Simulation summary

Crystal & Symmetry & System & Method & Remark & Result & expt. \\
\hline
MgZnSnO4 & Imma & - & r²SCAN & - & lattice constant a 6.007 Å; lattice constant b 6.220 Å; lattice constant c 8.586 Å; density 5.639 g/cm³; mean distance to the nearest neighbour 2.015 Å; mean distance from Sn to its 6 nearest neighbours 2.074 Å & - \\
triclinic AgCuIn$_2$Se$_3$S & P1 & - & r²SCAN & doubtful: the gap is so narrow that the bands may be inverted & hole mass (harmonic mean over directions) 0.160 m_e & - \\
orthorhombic SrGaAlTeSe$_3$ & Aem2 & - & PBEsol & - & lowest optical phonon at the zone centre (negative if imaginary) 43.04 cm⁻¹; mean electronic relative permittivity 7.035; long-wavelength refractive index (mean over directions) 2.652 & - \\
tetragonal FrLiCuPo$_2$ & I$\bar{4}$m2 & - & PET-MAD-S 1.6 (machine-learned potential) & doubtful: it relaxed to a cell whose proportions differ from the given one's by over 8% & highest zone-centre vibration of the computed cell 374.7 cm⁻¹ & - \\
tetragonal VCu$_3$ & I4/mmm & keeping the VNi$_3$ lattice & LDA & - & magnetic moment 0.00 μB/atom & - \\
trigonal HgGeS & P3m1 & biaxial ε$_∥$ = -1.2%, (0001) plane & rVV10 & - & volume 26.2 Å³/atom & - \\
A15 iron & - & biaxial ε$_∥$ = -1.2%, (001) plane & mTASK & - & magnetic moment 2.84 μB/atom & unstrained Fe (Im-3m): saturation moment per atom 2.219 μB (0 K) \\
monoclinic Pb$_2$ZnSn$_3$S$_6$ & C2/m & - & HSE06 & - & computed smallest direct gap 0.855 eV & - \\
tetragonal AuIn$_2$SbTe$_2$ & I$\bar{4}$m2 & - & LAK & - & volume 36.1 Å³/atom & - \\
CuAu2Zn & I-4m2 & - & r²SCAN+rVV10 & - & formation energy -0.14 eV/atom & - \\
tetragonal MnGaGe & P4/nmm & under uniaxial strain of -0.8% in the [100] direction & MACE-MPA-0 (machine-learned potential) & without LO-TO splitting & highest zone-center phonon 213 cm-1 & - \\
orthorhombic SrMgPdSnGe & C222$_1$ & - & HSE06 & - & formation energy -0.63 eV/atom & - \\